DFT results

formula & symmetry & system & observed & method & remark & result \\
\hline
AgCu3 & Pmmn, #59 & - & - & r²SCAN & - & D(E) averaged from about 0.2 eV below to about 0.2 eV above EF 0.285 states/eV per atom \\
ScZr2In3 & Cmmm, #65 & - & - & r²SCAN & - & D(E) averaged from about 0.2 eV below to about 0.2 eV above EF 0.733 states/eV per atom \\
YAu4Li2 & I4/mmm, #139 & on the lattice of YAu4Ag2 & - & r²SCAN & - & D(E) averaged from about 0.2 eV below to about 0.2 eV above EF 0.440 states/eV per atom \\
RuAl4Ni5 & P3m1, #156 & on the lattice of RuCo4Ni5 & - & AM05 & - & D(E) averaged from about 0.2 eV below to about 0.2 eV above EF 0.998 states/eV per atom; electron spin polarization in an energy window around EF -40.64 %; maximum spin magnetic moment on a single atom 0.557 μB \\
TiNi4Al5 & P4/mmm & -1% biaxial strain in the (001) plane & - & optB88-vdW & - & D(E) averaged from about 0.2 eV below to about 0.2 eV above EF 0.491 states/eV per atom \\
LaMnSb2 & P4/nmm, #129 & - & - & HSE06 & - & D(E) averaged from about 0.2 eV below to about 0.2 eV above EF 0.438 states/eV per atom; electron spin polarization in an energy window around EF 14.54 %; maximum spin magnetic moment on a single atom 4.160 μB \\
CV2 & P-3m1, #164 & +2.4% uniaxial strain along [0001] & - & LDA & - & D(E) averaged from about 0.2 eV below to about 0.2 eV above EF 0.569 states/eV per atom; Fermi velocity averaged over the Fermi surface 1.999 10⁵ m/s \\
Hf3Zr3PdSb2 & P-62m, #189 & +1.5% biaxial strain in the (0001) plane & - & r²SCAN & - & D(E) averaged from about 0.2 eV below to about 0.2 eV above EF 0.519 states/eV per atom; ⟨σ∥⟩ (tension positive) 3.394 GPa \\
Mg2Al & Cmcm, #63 & - & - & PBEsol & doubtful & D(E) averaged from about 0.2 eV below to about 0.2 eV above EF 0.468 states/eV per atom \\
ZrPd5Ag2 & I4/mmm, #139 & - & - & r²SCAN & - & D(E) averaged from about 0.2 eV below to about 0.2 eV above EF 0.331 states/eV per atom \\
Fe4Pt3Pd2 & C2/m, #12 & - & - & r²SCAN & - & D(E) averaged from about 0.2 eV below to about 0.2 eV above EF 0.624 states/eV per atom; electron spin polarization in an energy window around EF -62.91 %; maximum spin magnetic moment on a single atom 3.246 μB \\
Zn4NiMnGa2 & P4/mmm & - & - & MGGAC & not the ground state & D(E) averaged from about 0.2 eV below to about 0.2 eV above EF 0.400 states/eV per atom; electron spin polarization in an energy window around EF -30.11 %; maximum spin magnetic moment on a single atom 3.947 μB \\
MoOs3 & Pmmn, #59 & +0.75% biaxial strain in the (100) plane & - & HSE06 & - & D(E) averaged from about 0.2 eV below to about 0.2 eV above EF 0.622 states/eV per atom; strain energy per atom 3.892 meV per atom; ⟨σ∥⟩ (tension positive) 5.873 GPa \\
BaNiPb3 & I4mm, #107 & - & - & LDA & - & D(E) averaged from about 0.2 eV below to about 0.2 eV above EF 0.400 states/eV per atom \\
BaAg2MnS4 & I222, #23 & - & - & PBEsol & - & D(E) averaged from about 0.2 eV below to about 0.2 eV above EF 0.372 states/eV per atom; electron spin polarization in an energy window around EF 86.33 %; maximum spin magnetic moment on a single atom 2.853 μB \\
Hf3Ti3CoSeS & P-6, #174 & +1.6% biaxial strain in the (0001) plane & - & PBEsol & - & D(E) averaged from about 0.2 eV below to about 0.2 eV above EF 0.599 states/eV per atom; strain energy per atom 6.042 meV per atom; ⟨σ∥⟩ (tension positive) 3.457 GPa \\
HfZrMoTe6 & P3m1, #156 & - & - & TPSS & - & D(E) averaged from about 0.2 eV below to about 0.2 eV above EF 0.422 states/eV per atom \\
Ti2Fe2In & P4/mbm, #127 & - & - & LDA & - & D(E) averaged from about 0.2 eV below to about 0.2 eV above EF 0.946 states/eV per atom; electron spin polarization in an energy window around EF -19.29 %; maximum spin magnetic moment on a single atom 1.464 μB \\
RuPt & P4/mmm, #123 & - & - & HSE06 & - & D(E) averaged from about 0.2 eV below to about 0.2 eV above EF 0.895 states/eV per atom; Fermi velocity averaged over the Fermi surface 7.433 10⁵ m/s \\
rock-salt GaTe & Fm-3m & - & - & PBEsol & - & D(E) averaged from about 0.2 eV below to about 0.2 eV above EF 0.377 states/eV per atom; Fermi velocity averaged over the Fermi surface 12.02 10⁵ m/s \\
Fe3Pt2Co5 & P4/mmm & - & - & r²SCAN & doubtful & D(E) averaged from about 0.2 eV below to about 0.2 eV above EF 0.517 states/eV per atom \\
NbPt2 & Immm, #71 & - & - & r²SCAN & - & D(E) averaged from about 0.2 eV below to about 0.2 eV above EF 0.523 states/eV per atom; Fermi velocity averaged over the Fermi surface 6.428 10⁵ m/s; isotropic shear modulus μ (Hill approximation) 114.4 GPa; VRH-averaged elastic modulus E 299.7 GPa; Poisson's ratio from the Hill-averaged bulk and shear moduli 0.310; speed of sound (longitudinal, polycrystalline) 4.959 km/s \\
BaPdGa6 & P4/mmm, #123 & +2% biaxial strain in the (001) plane & - & HSE06 & - & D(E) averaged from about 0.2 eV below to about 0.2 eV above EF 0.300 states/eV per atom \\
NbW5Mo & Fmm2, #42 & +2% biaxial strain in the (010) plane & - & r²SCAN & - & D(E) averaged from about 0.2 eV below to about 0.2 eV above EF 0.419 states/eV per atom; ⟨σ∥⟩ (tension positive) 9.057 GPa \\
MnZn & P4/mmm, #123 & - & Mn0.50Zn0.50 (alloy, β1, CsCl type, Pm-3m): ordered moment 3.4 μB (for Mn, canted, total Mn moment, neutron diffraction) & r2SCAN-L & - & D(E) averaged from about 0.2 eV below to about 0.2 eV above EF 0.632 states/eV per atom; Fermi velocity averaged over the Fermi surface 4.017 10⁵ m/s; electron spin polarization in an energy window around EF -56.04 %; maximum spin magnetic moment on a single atom 3.312 μB \\
LuNi2 Laves phase & - & - & - & optPBE-vdW & - & D(E) averaged from about 0.2 eV below to about 0.2 eV above EF 0.658 states/eV per atom; isotropic shear modulus μ (Hill approximation) 48.89 GPa; VRH-averaged elastic modulus E 129.9 GPa; C11 173.5 GPa; C12 102.4 GPa; C44 60.48 GPa \\
CrMoP8 & C2, #5 & - & - & LDA & - & D(E) averaged from about 0.2 eV below to about 0.2 eV above EF 0.162 states/eV per atom \\
Zr2Pt2GaAl & P-6m2, #187 & +6.75% shear strain between [1-100] and [0001] & - & LAK & - & D(E) averaged from about 0.2 eV below to about 0.2 eV above EF 0.582 states/eV per atom \\
Y2Ag4In3 & P-3m1, #164 & - & - & PBEsol & - & D(E) averaged from about 0.2 eV below to about 0.2 eV above EF 0.329 states/eV per atom \\
γ-MoC & P-6m2 & - & - & OFR2 & - & D(E) averaged from about 0.2 eV below to about 0.2 eV above EF 0.211 states/eV per atom; Fermi velocity averaged over the Fermi surface 5.591 10⁵ m/s \\
BaLa4Y4 & I4/mmm, #139 & - & - & HSE06 & - & D(E) averaged from about 0.2 eV below to about 0.2 eV above EF 1.359 states/eV per atom \\
Sc4As3S & Cmmm & on the lattice of Sc4P3S & - & HSE06 & - & D(E) averaged from about 0.2 eV below to about 0.2 eV above EF 0.174 states/eV per atom \\